DFT (r2SCAN) gives bismuth substituting for hafnium (Bi_Hf) in zircon-type HfSiO4 (defect charge of -1) (remark: such values missed their lab check, which had only other elements; the frozen core may make Hf's shifts 10 to 20% too large) an initial-state Hf 4f core-level shift (CLS) in binding energy vs. pristine bulk, mean over 4 atoms 3.6 Å from the defect centre of -0.35 eV.